DFT results

compound	space group	case	method	remark	result
β-gallium(III) oxide	C2/m, no. 12	C on the O site next to an O vacancy, on O bonded to 4 Ga at 2.01 Å on average and O bonded to 3 Ga at 1.87 Å on average, magnetization 0 μB per cell at charge +2 and 1 μB per cell at charge +1, not the lowest-energy form at charge +1	r²SCAN	one charge is never the lowest (negative U); from an extrapolated curve; such values missed their lab check	Franck–Condon shift d$_{FC}$ in charge state +1, from the geometry of charge state +2 1.76 eV
α-aluminum oxide	-	Re on the Al site, total magnetic moment 2 μB for q = +2 and 3 μB for q = +1	DD-r²SCAN	such values missed their lab check	Franck–Condon shift d$_{FC}$ in charge state +2, from the geometry of charge state +1 1.16 eV; Huang-Rhys parameter for charge state +2, from the relaxed geometry of charge state +1 14; effective phonon energy ħΩ in charge state +2, along the +2/+1 configuration coordinate 77 meV; Franck–Condon shift d$_{FC}$ in charge state +1, from the geometry of charge state +2 1.28 eV; Huang-Rhys parameter for charge state +1, from the relaxed geometry of charge state +2 15; effective phonon energy ħΩ in charge state +1, along the +2/+1 configuration coordinate 79 meV
wurtzite aluminum nitride	P6$_{3}$mc, no. 186	Ti on the Al site next to H at an interstitial site, spin magnetic moments of 0 and 1 μB in charge states +2 and +1, respectively, metastable in charge state +2	DD-r²SCAN	one charge is never the lowest (negative U); the pair isn't bound at some charges; such values missed their lab check	Franck–Condon shift d$_{FC}$ in charge state +2, from the geometry of charge state +1 0.96 eV; Huang-Rhys parameter for charge state +2, from the relaxed geometry of charge state +1 13; effective phonon energy ħΩ in charge state +2, along the +2/+1 configuration coordinate 67 meV; Franck–Condon shift d$_{FC}$ in charge state +1, from the geometry of charge state +2 0.97 eV; Huang-Rhys parameter for charge state +1, from the relaxed geometry of charge state +2 14; effective phonon energy ħΩ in charge state +1, along the +2/+1 configuration coordinate 62 meV
alpha-gallium(III) nitride	-	F on the N site next to S on the N site, total magnetic moment 1 μB for q = +2 and 0 μB for q = +1	DD-r²SCAN	one charge is never the lowest (negative U); the pair isn't bound at some charges; such values missed their lab check	Franck–Condon shift d$_{FC}$ in charge state +2, from the geometry of charge state +1 1.05 eV; Huang-Rhys parameter for charge state +2, from the relaxed geometry of charge state +1 44; effective phonon energy ħΩ in charge state +2, along the +2/+1 configuration coordinate 22 meV; Franck–Condon shift d$_{FC}$ in charge state +1, from the geometry of charge state +2 1.14 eV; Huang-Rhys parameter for charge state +1, from the relaxed geometry of charge state +2 35; effective phonon energy ħΩ in charge state +1, along the +2/+1 configuration coordinate 30 meV